Calculations on the (110) surface of B2 NiMn in Pm-3m (6.1 Å slab) with MEAM (force field) yield a specific surface energy of 1.3 J/m2.